Computed values

## ZB GaAs, Ga on the As site (Ga$_{\mathrm{As}}$), overall spin moment 3 μB when the defect charge is +1, 2 μB when it is 0
DFT (r2SCAN) results
remark: the spin is unsure; one charge would lose its carrier to a band; from an extrapolated curve; such values missed their lab check
relaxation energy (charge +1, from the geometry of charge 0): 0.18 eV
Huang Rhys factor (charge +1, from the geometry of charge 0): 11

## Pca2_1 Hf$_{0.5}$Zr$_{0.5}$O$_2$ (011) slab in vacuum (8 cation layers), polar axis along c, alternating Hf and Zr planes, clean surfaces
LDA on r2SCAN+rVV10 geometries results
remark: not checked against measurements; it may have no barrier to the lower form; only metastable
vacuum level at the polarization's positive face minus that at its negative face: -1.57 eV

## monoclinic (P21/c) Hf0.5Zr0.5O2 with La on 6.25% of the cation sites and H on 3.12% of the anion sites, stress-free, one quasi-random Hf15Zr15La2O62H2 cell
HSE06 on r2SCAN+rVV10 geometries results
remark: not checked against measurements
calculated band gap (counting any defect levels): 5.44 eV

## hexagonal MoSi$_2$(10$\bar{1}$1), Si-terminated, with one top-plane Si replaced by Pd
rev-vdW-DF2 results
height of Pd above the clean surface's top atoms: 0.20 Å
displacement of Pd from the lattice site: 0.26 Å
distance from Pd to the nearest Si: 2.37 Å
distance from Pd to the nearest Mo: 2.77 Å
Bader charge of Pd: -0.41 e
largest displacement of a host atom: 0.16 Å

## 2H-AlN, N vacancy neighboring substitutional Mg on the Al site (V$_{\mathrm{N}}$–Mg$_{\mathrm{Al}}$), charge -1, spin 1/2, about Cs symmetry, nucleus: Al with 3 N at 1.90 Å, with the most spin
r2SCAN on HSE06 geometries results
remark: the isotropic part lacks core polarization
isotropic ²⁷Al hyperfine coupling a: 435 MHz
axial ²⁷Al hyperfine coupling b (A∥ = a + 2b): 27.2 MHz

## HCHO* → CH$_2$* + O* on acac-precovered Ir(111) (3.1 acac/nm²), 1.61 nm² cell, acac: acetylacetonate
harmonic transition-state theory on r2SCAN+rVV10//rev-vdW-DF2 results
remark: the same calculation in rev-vdW-DF2 missed its lab check on clean surfaces' barriers; the layer has a lower arrangement that the search missed; the barrier may be too high, as the path starts above the reactants' lowest state; the search may have missed a lower arrangement of the layer
log10 of the reaction probability per collision from the gas (300 °C, if the layer doesn't block it): -8.4

## the reaction Si3H8* → SiH3SiHSiH3* + H* on Si-terminated TaSi2(10-12) precovered with 3.9 N(CH3)2 per nm², 1.53 nm² cell
RPBE//rev-vdW-DF2 results
remark: not checked against measurements; an adsorbed state may be short-lived; it may split as it lands; the surface itself rearranges; the layer rearranges into a higher form than its reference, and a lower one may exist
reaction energy (each species adsorbed separately): 0.42 eV

## bare Ge(100), with buckled dimers (p(2×2)), O atom (bonded to C, and to Ge of the surface; accepting an H bond from O) of intact adsorbed hexafluoroacetylacetone (enol), coverage 0.78 per nm²
PBEsol ΔSCF on r2SCAN+rVV10 geometries results
remark: its lab check passed, but had no case like this
core-level O 1s binding energy (from the vacuum level of the adsorbate-free surface, calibrated to one measured line): 536.55 eV

## the second transition state in the aqueous cleavage of the Si-N bond of Si(NH2)2-NH in the ring Si(NH2)2NH(SiH2NH)3 (a cluster model of silicon nitride) by HF2⁻, 3 further explicit waters, etchant at 1 mol/L, associative path; at this point: 2 H transfers
ωB97M-V/SMD//B3LYP-D4 results
Si-N Wiberg bond order (bond to the leaving group): 0.53
intrinsic atomic orbital charge on the central Si: 1.75 e
intrinsic atomic orbital charge on the leaving N: -0.97 e

## bare a-HfO$_2$ modified by 2:1 Cl-for-O replacement (7.5/nm²), recoil ejection of HfCl3 from the surface, 4.456 eV recoil of HfCl$_3$ as a whole along the outward surface normal, 3 Hf-Cl bonds to the surface, Hf 1.39 Å below the highest atom, 1.19 nm² cell, 0 K, single trajectory, departing fragment = kicked atoms plus any ligands still attached, minus any atoms that broke away
r2SCAN molecular dynamics results
remark: a learned potential made the glass
magnetic moment within the departing fragment's atomic spheres (at 266.04 fs): 0.00 μB
magnetic moment within the departing fragment's atomic spheres (at 317.03 fs): 0.00 μB
magnetic moment within the departing fragment's atomic spheres (at 377.03 fs): 0.00 μB
magnetic moment within the departing fragment's atomic spheres (at 437.03 fs): 0.00 μB
magnetic moment within the departing fragment's atomic spheres (at 497.03 fs): 0.00 μB
magnetic moment within the departing fragment's atomic spheres (at 560.03 fs): 0.00 μB

## ligand-exchange pathway from MoBr$_4$ + SiH$_2$Cl$_2$ to MoHBr$_3$ + SiHBrCl$_2$ in the gas phase
r2SCAN-D4//ωB97X-D3(BJ) results
remark: not checked against measurements
reaction enthalpy at 298 K: 36.5 kJ/mol

## pristine GaN (10$\bar{1}$0) facet, Ti atom (bonded to 4 Cl, and to 2 N of the surface) of intact adsorbed TiCl4, θ = 1.01 nm⁻²
r2SCAN on r2SCAN+rVV10 geometries results
remark: partly dissociated, with a bond stretched by over 18%
Bader charge of Ti (ground state): 1.99 e